Calculated properties

Crystal & System & Method & Remark & Stable charge across the gap of Si [e] \\
\hline
O vacancy adjacent to the Si(001)/SiO$_2$ interface in model 3 & d = 0.4 Å from interface 1 into a-SiO$_2$, local coordination 2 × Si & TASK & one site in one model; shallow levels aren't counted & 0.00 \\
O vacancy with 2 H atoms added near the interface between Si$_4$O$_5$N$_2$ and Si(001) & 0.6 Å into the a-Si$_4$O$_5$N$_2$ from interface 1 & HSE06 & one site in one model; shallow levels aren't counted & 0.00 \\
interstitial O near the interfaces of Hf$_{0.5}$Zr$_{0.5}$O$_2$ over SiO$_2$ on Si(001) & 0.3 Å into the amorphous Hf0.5Zr0.5O2 from interface 2, the first interface of SiO2 with Hf0.5Zr0.5O2, bonded to 1 Hf + 1 O + 1 Zr at charge 0, bonded to 1 Si + 1 Zr at charge -2 & HISS & one site in one model; shallow levels aren't counted; the defect moves or rebonds away from this site & -2 \\
Si on Hf's site near the interface of HfO2 on Si(001) & 3.5 Å into the amorphous HfO2 from interface 1, the upper (001) face of Si against HfO2, at a site bonded to 8 O & TASK & one site in one model; shallow levels aren't counted & 0.00 \\